a single Au adatom on Cu(100) under 3% of biaxial tension was studied in r²SCAN+rVV10, where its nearest-neighbour distance to Cu at the preferred adsorption site equals 2.52 Å, its adatom height at the lowest-energy site, relative to the outermost atom of the clean surface equals 1.70 Å, its Bader charge in the ground-state adsorption site equals -0.41 e and its adatom local spin magnetic moment, magnitude, by Hirshfeld analysis at the energetically most favorable site equals 0.00 μB.